Hg2MoO4 (P2/c) by r2SCAN+D4 => ΔH_f -1.36 eV/atom